DFT results

Mo6GaSi in Pm-3 | PET-MAD-S 1.6 (machine-learned potential) | lowest optical phonon at the zone centre (negative if imaginary): 142.9 cm⁻¹
Na5H4F in R-3m | mTASK | computed smallest direct gap: 9.608 eV
HfIr4Al3 in P4/mmm | DFT-PBEsol | lattice constant a: 4.163 Å | lattice constant c: 6.644 Å | density: 14.83 g/cm³ | mean distance to the nearest neighbour: 2.632 Å
ordered Cd0.75Hg0.25Se in R3m | DD-r2SCANH | computed band gap: 1.02 eV
MgSe2 in Pnnm, on the lattice of MgTe2 | DFT (LDA) | computed smallest direct gap: 0.726 eV
gallium(III) arsenide, (110) plane strained biaxially by +2% | ωB97X | computed band gap: 4.99 eV; vs expt.: unstrained GaAs (sphalerite, F-43m): band gap 1.43 eV (at Γ)
paramontroseite VO2 in Pnma, -2.4% biaxial strain in the (010) plane | DFT-PBEsol | density of states within about 0.4 eV of the Fermi level: 0.516 states/eV per atom | spin polarisation near the Fermi level: 83.60 % | largest spin moment on one atom: 0.830 μB | energy relative to the unstrained cell: 6.515 meV/atom | mean in-plane stress, positive in tension: -4.374 GPa
ZrGe4SiN8 in R3m | DFT-PBEsol | volume: 10.4 Å³/atom